DFT results

MgCu2O4 (space group I41/a) (at 6 GPa) was studied in GLLB-SC (remark: doubtful), where its hole conductivity effective mass (directional harmonic mean) equals 2.880 m_e. MgCd2ZnTe4 (space group Cm) (+1% biaxial strain in the (001) plane) was studied in DFT-PBE, where its maximum distance from Cd to its first-shell neighbors equals 2.877 angstrom and its strain perpendicular to the (001) plane equals -1.027 %. Ba2MnTaO6 (space group P4/mmm) was studied in DFT-PBE, where its crystallographic density D_x equals 7.348 g cm⁻³, its mean nearest-neighbour distance equals 2.159 angstrom, its lattice parameter a equals 4.043 angstrom, its c lattice constant equals 8.388 angstrom and its ⟨d_NN⟩ (Mn site, 6-fold coordination) equals 2.086 angstrom. VTiO4 (space group P-421m, tetragonal) was studied in DFT (LDA), where its DOS within ~0.4 eV of E_F equals 0.432 states/eV per atom, its spin polarization ratio near the Fermi energy equals 63.94 % and its maximum local spin moment equals 0.772 Bohr magnetons. Within MACE-MPA-0 (machine-learned potential), TiPbSr2O6 (space group P4/mmm, tetragonal) is found to have a ΔE_f of -2.49 eV atom⁻¹. ordered Ga0.5Sc0.5N (space group C2/m, monoclinic) was studied in DFT-PBE, where its ΔE_f equals -1.11 eV atom⁻¹. Y2MgS4 (space group P-6m2, hexagonal) was studied in MS2, where its average electron effective mass equals 0.75 m_e. Within GFN1-xTB (tight binding), Si6CGe5 (space group P3m1, trigonal) (biaxial ε_∥ = +0.8%, (0001) plane) is found to have a DOS within ~0.4 eV of E_F of 0.096 states/eV per atom, a strain energy of 1.538 meV per atom and a mean biaxial stress (tension positive) of 1.483 GPa.